Relaxed structures from a DFT study of the aqueous oxidation of the Si-H bond of SiH(SiH3)(OH)-H (a cluster model of silicon) by peracetic acid; 3 further explicit waters

They can include metastable forms and fragments. Learned potentials proposed many of the starting structures.

The reactants' complex (2 C, 16 H, 7 O and 2 Si atoms, singlet), relaxed in B3LYP-D4 in a continuum of water:
27
pbc="F F F"
O 1.647 -0.732 0.217
Si 1.885 -1.218 1.785
Si -0.11 -1.9 2.832
H 2.486 -0.059 2.492
O -2.148 0.974 -2.335
O -1.731 1.712 -1.183
C -1.709 0.973 -0.046
C -1.254 1.813 1.107
O -2 -0.203 -0.006
O 0.272 0.323 -3.138
O 1.728 1.572 -1.234
O -0.118 -1.855 -1.431
H 1.006 -1.229 -0.37
H 2.863 -2.341 1.838
H -1.007 -0.751 3.118
H -0.842 -2.872 1.977
H 0.222 -2.568 4.121
H 1.74 0.807 -0.609
H -1.888 1.596 1.977
H -1.271 2.884 0.87
H -0.222 1.512 1.35
H -1.256 0.728 -2.741
H 0.574 0.496 -4.043
H 0.863 0.846 -2.529
H 1.152 2.229 -0.815
H 0.044 -1.246 -2.184
H -0.925 -1.492 -1.02

The products' complex (2 C, 16 H, 7 O and 2 Si atoms, singlet), relaxed in B3LYP-D4 in a continuum of water:
27
pbc="F F F"
O 0.817 -0.825 -1.959
Si 1.418 0.645 -1.524
Si 3.635 0.445 -0.756
H 0.736 1.221 0.617
O 0.5 1.378 -0.346
O -2.103 1.645 -0.523
C -2.858 0.598 -0.242
C -4.324 0.842 -0.45
O -2.398 -0.473 0.149
O 1.169 -2.753 -0.119
O -0.374 -1.44 1.729
O 1.005 0.858 2.195
H 0.952 -1.578 -1.319
H 1.273 1.495 -2.727
H 3.692 -0.478 0.41
H 4.183 1.763 -0.334
H 4.509 -0.105 -1.828
H 2.09 -2.754 0.182
H -4.904 -0.052 -0.195
H -4.644 1.691 0.174
H -4.502 1.122 -1.5
H 0.654 -2.352 0.624
H -0.827 -1.945 2.421
H -1.115 1.463 -0.417
H -1.088 -1.064 1.161
H 1.938 0.682 2.39
H 0.565 -0.028 2.185

An intermediate (2 C, 16 H, 7 O and 2 Si atoms, singlet), relaxed in B3LYP-D4 in a continuum of water:
27
pbc="F F F"
O 0.936 -1.864 -0.464
Si 1.57 -0.49 -1.306
Si 0.317 0.704 -2.916
H 2.148 -1.392 -2.421
O 0.679 0.573 0.012
O 1.389 0.58 1.28
C 0.661 0.279 2.352
C 1.457 0.439 3.612
O -0.515 -0.064 2.322
O -1.385 -1.735 0.513
O -1.783 1.842 0.011
O -2.954 -0.385 -0.968
H 1.169 -2.705 -0.885
H 2.875 0.061 -0.842
H 1.249 0.989 -4.047
H -0.338 1.993 -2.559
H -0.749 -0.186 -3.467
H -2.779 -0.478 -1.918
H 2.516 0.639 3.41
H 1.026 1.279 4.181
H 1.346 -0.473 4.216
H -0.464 -1.856 0.05
H -2.024 -1.253 -0.144
H -1.699 2.594 -0.595
H -0.876 1.455 0.064
H -2.605 0.512 -0.715
H -1.168 -1.058 1.225

An intermediate (2 C, 16 H, 7 O and 2 Si atoms, singlet), relaxed in B3LYP-D4 in a continuum of water:
27
pbc="F F F"
O 1.237 -0.08 -2.676
Si 0.92 -0.839 -0.612
Si -0.891 -1.931 -1.631
H 2.288 -1.361 -0.816
O 0.558 -1.539 0.984
O 1.541 -1.1 1.952
C 1.041 -0.235 2.856
C 2.081 0.137 3.868
O -0.106 0.168 2.841
O -2.246 1.872 -1.053
O -2.254 0.127 1.058
O -0.375 1.993 -3.02
H 2.15 0.208 -2.833
H 0.859 0.595 -0.261
H -0.377 -2.961 -2.572
H -1.705 -0.958 -2.403
H -1.774 -2.605 -0.643
H -1.444 0.014 1.6
H 2.114 1.234 3.946
H 3.071 -0.257 3.609
H 1.767 -0.267 4.844
H -1.054 1.939 -2.298
H -2.394 2.731 -0.631
H -2.589 -0.769 0.908
H -2.198 1.223 -0.308
H -0.88 1.943 -3.846
H 0.658 0.72 -2.862
